First-principles data

[PBE0-D3(BJ)] gas-phase reaction In(MeCp) → In + MeCp (remark: not checked against measurements; spin-orbit coupling is treated only roughly): bond dissociation enthalpy at 298 K = 289.8 kJ/mol, reaction entropy at 298 K and 1 bar = 135 J/(mol K)
[ωB97M(2)//PBE0-D3(BJ)] gas-phase reaction SiHMe(OEt)2 → SiMe(OEt)2 + H: bond dissociation enthalpy at 298 K = 401.8 kJ/mol
[PBE0-D3(BJ)] the gas-phase reaction Zn(OEt)2 → Zn(OEt) + OEt (remark: not checked against measurements): bond dissociation enthalpy at 298 K = 326.2 kJ/mol, reaction entropy at 298 K and 1 bar = 190 J/(mol K)
[ωB97M(2)//PBE0-D3(BJ)] gas-phase reaction CoCl3 → CoCl2 + Cl: bond dissociation enthalpy at 298 K = 188.1 kJ/mol
[ωB97M-V//PBE0-D3(BJ)] gas-phase reaction BiHCl2 → BiCl2 + H (remark: not checked against measurements): bond dissociation enthalpy at 298 K = 220.0 kJ/mol, Gibbs energy of reaction at 298 K and 1 bar = 187 kJ/mol, Gibbs energy of reaction at 500 K and 1 bar = 164 kJ/mol, Gibbs energy of reaction at 700 K and 1 bar = 141 kJ/mol
[r²SCAN-D4//PBE0-D3(BJ)] gas-phase reaction GaMe2(dmae) → GaMe2 + dmae, dmae: 2-dimethylaminoethoxo (remark: not checked against measurements): bond dissociation enthalpy at 298 K = 418.4 kJ/mol
[CCSD(T)//PBE0-D3(BJ)] gas-phase reaction GaEt3(OMe2) → GaEt3 + Me2O: bond dissociation enthalpy at 298 K = 55.4 kJ/mol
[PBE0-D3(BJ)] gas-phase reaction HfCl4(thf) → HfCl4 + THF, thf: tetrahydrofuran (remark: not checked against measurements): bond dissociation enthalpy at 298 K = 83.2 kJ/mol, reaction entropy at 298 K and 1 bar = 159 J/(mol K)
[ωB97M(2)//PBE0-D3(BJ)] the gas-phase reaction GeH3(OH) → GeH2(OH) + H: bond dissociation enthalpy at 298 K = 349.2 kJ/mol
[ωB97M-V//PBE0-D3(BJ)] gas-phase reaction GeMe3(NEtMe) → GeMe3 + NEtMe (remark: not checked against measurements): bond dissociation enthalpy at 298 K = 311.4 kJ/mol, Gibbs energy of reaction at 298 K and 1 bar = 254 kJ/mol, Gibbs energy of reaction at 500 K and 1 bar = 215 kJ/mol, Gibbs energy of reaction at 700 K and 1 bar = 177 kJ/mol
[PBE0-D3(BJ)] gas-phase reaction Nb(NtBu)(OiPr)3 → Nb(NtBu)(OiPr)2 + OiPr (remark: not checked against measurements): bond dissociation enthalpy at 298 K = 440.9 kJ/mol, reaction entropy at 298 K and 1 bar = 225 J/(mol K)
[CCSD(T)//PBE0-D3(BJ)] the gas-phase reaction Sb(NMe2) → Sb + NMe2 (remark: not checked against measurements; a ground state's spin is unsure): bond dissociation enthalpy at 298 K = 179.0 kJ/mol